Computed values

crystal; symmetry; case; functional; remark; result
Cu8Li3Zn3; C2/m, monoclinic; -; WC; doubtful: it includes the strain energy of another functional's geometry; formation enthalpy -0.07 eV per atom
HfNi2Si2; I4/mmm; -; PBEsol; -; cell volume per atom 13.2 A^3/atom
La2Te3MoO12; Pnma, orthorhombic; Sb atom occupying a Te lattice site (Sb_Te) (6-fold site), 1/12 substitution; HLE17; doubtful; calculated widest gap in the density of states around E_F 0.988 eV
Ga6P3As2Sb; Pmm2, orthorhombic; neutral missing Ga atom (v_Ga) (site 1 of 6), 24 atoms per supercell; HSE06; doubtful; "total spin magnetic moment of the cell 0.500 μB; largest on-site spin moment 0.063 μB"
RuRh2; P-3m1; (11-20) surface, 6.7 Å film; PBEsol; -; D(E) averaged from about 0.2 eV below to about 0.2 eV above E_F 1.532 states/eV per atom
CaLa5(110) surface; P4/mmm, tetragonal; 5.1 Å thick layer; r2SCAN+SOC; doubtful: it includes the strain energy of another functional's geometry; specific surface energy 0.69 J/m2
W3MoS7Se; Pm, monoclinic; neutral native W interstitial (W_i), 24 atoms per supercell; r2SCAN; doubtful: the moment doesn't fit the electron count, so bands are partly filled on this k-mesh; "total spin magnetic moment of the cell 0.595 μB; largest on-site spin moment 0.144 μB"
Mn5Al8; R3m, rhombohedral; Ni atom occupying a Mn lattice site (Ni_Mn) (next to 8 Al and 4 Mn), 1/10 substitution; PBEsol; -; "D(E) averaged from about 0.4 eV below to about 0.4 eV above E_F 0.652 states/eV per atom; spin polarisation near the Fermi level -0.99 %"